Computed values

rev-vdW-DF2//r2SCAN+rVV10 gives the reaction (O)2Zr(NEtMe)2* + H2O → (O)2Zr(NEtMe)(OH)* + HNEtMe (co-reactant's ligand exchange; following O-H* + Zr(NEtMe)4 → O-Zr(NEtMe)3* + HNEtMe and then O-H* + O-Zr(NEtMe)3* → (O)2Zr(NEtMe)2* + HNEtMe; the grafted Zr is bonded to four O of the surface) on hydroxylated monoclinic ZrO2(-111), with 4.5 bridging OH per nm² (1.33 nm² cell) (remark: r2SCAN+rVV10 missed its lab check on barriers; the reference surface relaxed to a lower form) an activation barrier from an intermediate of 0.22 eV, a TS energy vs. separated reactants of -1.06 eV, a reverse barrier height with respect to an intermediate of 0.27 eV and a ΔE‡_overall, largest rise from any state to a subsequent one, desorption step included of 2.04 eV.

RPA@PBEsol//r2SCAN+rVV10 predicts that AlCl3 adsorbed on low-cristobalite SiO2(101) with a surface F density of 4.9 nm⁻² (intact molecule, surface coverage 0.61 nm^-2) (remark: not checked against measurements; counts from the monomer, though the vapour can be largely dimers) has an E_ads (negative for stable adsorption) of -0.54 eV.

r2SCAN+rVV10 gives a monoclinic HfO2(001) surface, aminated to give 3.8 bridging NH2 and 3.8 bridging OH per nm², onto which 7.6 HF per nm² have been adsorbed (A = 1.05 nm² per surface cell) (remark: a rebuilt layer, which a real surface needn't reach; from a provisional projection; the starting surface has a lower form) an ICOHP_avg,before of retained Hf–O back bonds for surface Hf that ends up bonded to 1 added F of -4.40 eV and a mean ICOHP of remaining hafnium–oxygen back bonds after the modification at surface Hf attached to 1 added F of -4.68 eV.

HISS predicts that a Cu substitutional (CuSi) in diamond cubic Si (net magnetization 0 μB (q = -1), 1 μB (q = -2)) (remark: the spin is unsure; a lower electronic state was found; such values missed their lab check) has an E(q = -1, Req of q = -2) − E(q = -1, Req of q = -1) of 0.24 eV, a Huang-Rhys parameter for charge state -1, from the relaxed geometry of charge state -2 of 12, an accepting-mode phonon energy ħΩ for charge state -1, along the -1/-2 configuration coordinate of 20 meV, an E(q = -2, Req of q = -1) − E(q = -2, Req of q = -2) of 0.12 eV, a Huang-Rhys parameter for charge state -2, from the relaxed geometry of charge state -1 of 9.6 and an accepting-mode phonon energy ħΩ for charge state -2, along the -1/-2 configuration coordinate of 13 meV.